First-principles data

formula & system & theory & remark & result \\
\hline
CH$_3$O adsorbed on Rh(111) already carrying 3.0 CH$_2$CHCH$_2$ adsorbates per square nanometre & 1.01 nm² of surface per periodic cell & optB88-vdW//rev-vdW-DF2 & the same calculation in rev-vdW-DF2 missed its lab check on clean surfaces & reaction energy to form it from the gases CH$_4$, H$_2$O and H$_2$ 0.92 eV; coverage-induced change in adsorption energy from the clean surface (positive if weaker) 0.15 eV \\
amorphous HfO2 with 6.7 OH per nm² & surface O atom (bonded to Hf, and to Mo of the adsorbate; level with the adsorbate-free surface's top heavy atom) beside the adsorbed product of the step O-H* + MoO2Cl2 → O-MoO2Cl* + HCl, coverage 0.84 per nm² & PBEsol ΔSCF on r2SCAN+rVV10 geometries & its lab check passed, but had no case like this; one small patch, and a learned potential made the glass; the product may have lower forms & oxygen 1s ionisation energy referred to the adsorbate-free surface's vacuum level after calibration against a single measured line 535.62 eV; ΔE$_B$(O 1s) relative to the substrate line 1.11 eV \\
InP (space group F-43m) doped with 7.3×10²⁰ cm⁻³ Se occupying 3.7% of the P sublattice & neutral dopants in a periodic supercell, lattice constants fixed at the undoped r2SCAN+rVV10 values, without SOC & r²SCAN & not checked against measurements & ε$_F$ − ε$_c$ for rigid undoped-host bands at matched electron concentration 0.949 eV; rigid-band density of states at the Fermi level of the undoped host at the same electron concentration 4.5e+21 per eV per cm³ \\
additional silicon atom in the amorphous W$_4$N matrix & largest-void insertion with ionic relaxation, mean of the per-site values & r²SCAN & not checked against measurements; a learned potential made the glass & solution energy referenced to bulk Si 0.40 eV \\